Computed values

| formula | symmetry | functional | remark | energy of mixing from MgCd2STe2 and MgCd2SeTe2 in the P3m1 structure [meV/atom] |
|---|---|---|---|---|
| Mg2Cd4SeSTe4 | Cm | LC-ωPBE | doubtful: it includes the strain energy of another functional's geometry | -5.504 |